Simulation summary

Formula; Symmetry; Method; Calculated change of the functional's gap to the PbFCl-type form [eV]; Change of volume to the PbFCl-type form [%]
cubic BiLiPt; F-43m; the relaxation of a second structure type (r2SCAN); 0.00; -9.0
cubic BiPtSc; F-43m; the relaxation of a second structure type (r2SCAN); 0.00; -1.9
half-Heusler PdSbY; F-43m; the relaxation of a second structure type (r2SCAN); -0.29; -4.0